compound & symmetry & system & expt. & functional & remark & result \\
\hline
Cu3Al & P21/m, #11 & - & - & DFT (PBEsol) & - & lattice constant a 4.254 Å; lattice constant b 2.728 Å; lattice constant c 8.622 Å; density 7.437 g/cm³; mean distance to the nearest neighbour 2.499 Å; β of the conventional cell 103.8 ° \\
BiSbSeTe2 & R3m, #160 & 2D slab, thickness 1 layer & - & HSE06@PBE & doubtful & electron affinity 4.2 eV \\
ZrNbBSi & R3m & (11-20) surface, 3.4 Å film & - & WC & doubtful: it includes the strain energy of another functional's geometry & surface energy 2.4 J/m2 \\
(111) cubic SrF2 surface & - & 16.6 Å thick film & SrF2 (Fm-3m): ionisation energy = 10.96 eV (printed as work function, Fermi energy plus half the gap) & PBE+D4 & - & ionization potential 7.7 eV \\
CeZrO2S2 & R3m, #160 & 2D slab, thickness 1 layer & - & PBE+D3(BJ) & doubtful & hole mass (harmonic mean over directions) 0.701 m_e \\
ThSiS & I4/mmm, #139 & neutral V_{Si} center, cell size N_atoms = 30 & - & r2SCAN+SOC & - & density of states within about 0.4 eV of the Fermi level 0.240 states/eV per atom \\
(10-10) NiAs-type NiBi surface & - & 14.5 Å thick film & - & DFT (PBE) & - & surface energy 0.7 J/m2 \\
NaAgSc2TeSe3 & Pmmm, #47 & - & - & DFT-LDA & doubtful: the cell and its end members may not have kept one structure & energy of mixing from NaAgSc2Te4 and NaAgSc2Se4 in the P4/mmm structure 29.23 meV/atom \\
Cd2Bi2O4BrCl & Pm, #6 & - & - & MACE-MPA-0+D3(BJ) (machine-learned potential) & - & shear modulus (Hill average) 19.72 GPa; Young's modulus (Hill average) 52.32 GPa; highest zone-centre vibration of the computed cell 542.8 cm⁻¹; energy of mixing from CdBiO2Cl and CdBiO2Br in the P21/m structure 1.017 meV/atom; Poisson's ratio (Hill average) 0.327; longitudinal speed of sound in a polycrystal 3.318 km/s \\
sphene (CaTiSiO5) & C2/c, #15 & - & - & DFT (PBEsol) & - & calculated widest gap near the Fermi level 3.081 eV; calculated gap between filled and empty levels 3.081 eV \\
Ta7W & Im-3m, #229 & neutral V_{W} center, cell size N_atoms = 32 & - & DFT (PBE) & - & mean outward shift of the defect site's first shell of neighbours -0.110 Å; largest shift of a host atom 0.110 Å \\
L12 AuCu3 & Pm-3m & (111) surface, 6.5 Å film & - & PET-MAD-S 1.6 (machine-learned potential) & - & surface energy 1.3 J/m2 \\